DFT results

- the reaction 2 Zn(C2H5)2(g) + MoO2F2(g) → Mo(s) + 2 Zn(C2H5)F(g) + C2H4(g) + 2 CO(g) + 3 H2(g): RPBE//rev-vdW-DF2 (remark: this method missed its lab check, putting depositions too far uphill) electronic energy of reaction 4.36 eV, reaction free energy at 200 °C with each gas at 1 bar 0.51 eV, reaction free energy at 300 °C with each gas at 1 bar -0.14 eV, reaction free energy at 400 °C with each gas at 1 bar -0.80 eV
- the reaction RuCl4(g) + 4 SiH(CH3)3(g) → Ru(s) + 4 SiCl(CH3)3(g) + 2 H2(g): optB88-vdW//rev-vdW-DF2 (remark: this method missed its lab check, putting depositions too far uphill) electronic energy of reaction -5.86 eV, reaction free energy at 200 °C with each gas at 1 bar -6.19 eV, reaction free energy at 300 °C with each gas at 1 bar -6.25 eV, reaction free energy at 400 °C with each gas at 1 bar -6.32 eV
- the reaction Rh(cod)Cp(g) + 13 (CH3)2NNH2(g) → Rh(s) + 13 CH3NCH2(g) + 13 HCN(g) + 43/2 H2(g), cod: 1,5-cyclooctadiene: rev-vdW-DF2 (remark: this method missed its lab check, putting depositions too far uphill) electronic energy of reaction 24.10 eV, reaction free energy at 200 °C with each gas at 1 bar -5.73 eV, reaction free energy at 300 °C with each gas at 1 bar -10.64 eV, reaction free energy at 400 °C with each gas at 1 bar -15.61 eV